Computed values

HISS predicts that oxygen at an interstitial site near the junction of orthorhombic-phase Hf0.5Zr0.5O2(100) and amorphous SiO2 (3.0 Å into the orthorhombic Hf0.5Zr0.5O2 from interface 2, bonded to 1 Hf + 2 Zr at charge +1, bonded to 1 Hf + 2 Zr at charge -2) (remark: one site in one model; a metastable level in HSE06; the defect moves or rebonds away from this site; its depth differs with its charge; the same calculation in HSE06 missed its lab check) has a transition level above valence band of orthorhombic Hf0.5Zr0.5O2 (0/-1) of 3.73 eV and a transition level above valence band of orthorhombic Hf0.5Zr0.5O2 (-1/-2) of 2.30 eV.